Simulation summary

compound	space group	theory	net magnetization [μB/atom]
CaFeAl3	Pm-3m	r2SCAN	0.2
Ti2FePt2CuAl2	P-4m2	r2SCAN	0.0
Eu2ZnO2BrCl	I4mm	r2SCAN	2.0
Cr2(SO4)3	P21/c	r²SCAN+U	0.0
NbMnNiPt	Pmmm	r2SCAN	0.5
Zr15VO32	P1	r²SCAN+U	0.0
Ba3Sc2NpO9	P-3m1	r²SCAN+U	0.1
Y4Sn2Sb	I-42d	r2SCAN	0.1
Na4Np3PuS8	R-3m	r2SCAN	1.1
LiAcNpO5	C2/c	r²SCAN+U	0.0
VMnCoSi	F-43m	r2SCAN	0.2
Mn2CoSi	Pmmm	r2SCAN	0.5
La4CuZnRh2O12	P-1	r²SCAN+U	0.1
Cr4Rh3Pt	Pmma	r2SCAN	0.0
CaMnSb2	P4/nmm	r²SCAN+rVV10	0.0
Cs2Co3ScF12	P-1	r²SCAN+U	0.2
Cr2Pu3N6	I4/mmm	r2SCAN	0.0
Ta2NbMoTe8	Imm2	r²SCAN+rVV10	0.0
Y2MoRu3	R-3m	r2SCAN	0.1
Sc3ZrIr	C2/m	r2SCAN	0.1
V8Ga	Fmmm	r2SCAN	0.2
Ni8Ru	I4/mmm	r2SCAN	0.9
RbOsO3	P63/mmc	r2SCAN	0.0
CaMn2O4	P21/m	r²SCAN+U	0.0